Crystal; System; Functional; Remark; per-cell infrared absorption intensity for light polarized normal to the surface [km/mol]
a-SiO₂ with 4.1 surface OH sites per nm²; "band of the Si-O stretch of OH bonded to Si (mixed with the Si-O stretch of O bonded to Hf and Si; the higher in wavenumber of 2 such; one mode per cell) at the reacting site after the step O-H* + O-HfI3* → (O)2HfI2* + HI (earlier: HfI4 binds at O-H and loses I as HI), slab model with a cell area of 1.5 nm²"; rev-vdW-DF2; "not checked against measurements; one small patch, and a learned potential made the glass; the product may have lower forms"; 82